When Pt8Cu3Ag5 (space group R-3m) is calculated with r2SCAN+rVV10, the volume is 15 Å³/atom.

When GeAs2O7 (space group P-1) is calculated with r2SCAN+rVV10, the electrons' distance to the next band at their edge is 1.01 eV, the holes' least distance to the next band, among the states near their edge is 0.00 eV, the hole mass in the lightest direction is 3.75 mₑ, the hole mass in the heaviest direction is 41.5 mₑ, the distance from the holes' edge to the other spin's is 0.00 eV and the holes' distance to the next band at their edge is 0.06 eV.

We ran r²SCAN on RbTi4N5 (space group R-3m) and found that its net magnetic moment is 0.0 μB/atom.

We ran r²SCAN on a (11-2) slab of Sr2AuO3 (space group C2/m) and found that its ionization energy is 4.5 eV.

We ran r2SCAN+rVV10 on a (0001) slab of Mg4Sc5In3S16 (space group R-3m) and found that its surface energy is 0.9 J/m2.

When ordered Mg0.4Hg0.2Zn0.4S (space group C2) is calculated with r2SCAN+rVV10, the net magnetic moment is 0.0 μB/atom.

We ran r²SCAN on a (010) slab of Ti7Tl2Ga2B8 (space group Pmn21) and found that its surface energy is 0.7 J/m2.

When Ag31Au(SO4)8Te8 (space group R3) is calculated with r2SCANh, the net magnetic moment is 0.0 μB/atom.

We ran r2SCAN+rVV10 on AgGaSe2 (space group P-4m2) and found that its shear modulus is 17 GPa and its Young's modulus is 46 GPa.

We ran r²SCAN on Lu3HfV4O12 (space group P21/m) and found that its formation energy is -3.2 eV/atom.

When K2PtAg3 (space group P63/mmc) is calculated with r2SCAN+rVV10, the bulk modulus is 56 GPa.

We ran r²SCAN on a (010) slab of AuVO4 (space group C2/c) and found that its ionization energy is 7.4 eV.

We ran r2SCAN+rVV10 on a (110) slab of Na2ZnSi5 (space group I-42d) (atoms: as cut) and found that its semilocal ionisation energy is 4.42 eV and its semilocal electron affinity is 3.88 eV.

When RbIn2Te4 (space group P-1) is calculated with r2SCAN+rVV10, the volume is 40 Å³/atom.

When AgNb2F12 (space group P-1) is calculated with r2SCAN+rVV10, the volume is 14 Å³/atom.

When C on N's site in N2O (space group Pnma) is calculated with the study of a defect (r2SCAN+rVV10, along one configuration coordinate), the defect's Huang-Rhys factor is 1.6 and the room-temperature width of the acceptor's emission band is 0.49 eV.